Simulation summary

* In2O3:Ta (Ia-3, [Ta] = 4.8×10²⁰ cm⁻³, 1.56% of In sites), neutral dopants periodically arranged on sites of symmetry 2 with 6-fold oxygen coordination, undoped lattice constants from r2SCAN, SOC omitted: r2SCAN (remark: not checked against measurements; another form is close in energy, and other methods may prefer it) valence band edge shift due to doping (lowest split component) -0.200 eV, spectral weight of the lowest VBM-derived level 19 %, energy shift upon doping of the second-lowest component of the split valence band maximum -0.004 eV, Bloch spectral weight of the second level of the split VBM in order of increasing energy 76 %
* W/Nb(2 ML)/Mo(110) (single adatom, pseudomorphic film): transition-state theory on r2SCAN+rVV10 (remark: not checked against measurements; the added element's arrangement is assumed) Γ_hop per path in the easiest direction at 25 °C 340000 s⁻¹, Γ_hop per path in the easiest direction at 100 °C 7.3e+06 s⁻¹, Γ_hop per path in the easiest direction at 250 °C 2.4e+08 s⁻¹, Γ_hop per path in the easiest direction at 400 °C 1.7e+09 s⁻¹